We ran r2SCAN on Cr1 Mo1 N5 Sc2 in C2/m and found that its formation energy from the elements is -1.21 eV atom⁻¹. When Zn2MoO5 in Pnnm is calculated with r2SCAN, the formation energy from the elements is -1.82 eV atom⁻¹. We ran r2SCAN+U on Al2 Ca1 Mn1 O6 in C2 and found that its formation energy from the elements is -2.97 eV atom⁻¹. When Cu2 P2 Pt1 in Cmc2<sub>1</sub> is calculated with r2SCAN+rVV10, the formation energy from the elements is -0.39 eV atom⁻¹.